Simulation summary

Crystal & Symmetry & Theory & Unit-cell edge length a [Å] & Lattice parameter c [Å] & Volumetric mass density [g/cm^3] & Average distance from each atom to its closest neighbor [Å] \\
\hline
CdMnTi2O6 & R3 & PBE & 5.232 & 14.64 & 5.155 & 1.948 \\